{"compound": "Co3Sn7", "space_group": "Im-3m", "method": "GGA-PBEsol", "N(E) within ~0.4 eV of E_F [states/eV per atom]": 0.461}
{"compound": "ZrTiCu", "system": "(110) slab, ca. 9 Å thick, outermost copper exchanged for lithium", "method": "HISS", "remark": "doubtful", "E_vac − E_F [eV]": 3.13}
{"compound": "InSbSe3", "system": "neutral Se monovacancy (next to 3 In and 3 Sb) in a sheet, vs. pure elements, 20 atoms/cell", "method": "GGA-PBEsol", "defect formation energy [eV]": 1.76}
{"compound": "Co3Cu2Al2(11-20) surface", "space_group": "R3m", "system": "5.2 Å thick film", "method": "r²SCAN", "net magnetic moment μ [μ_B/atom]": 0.79}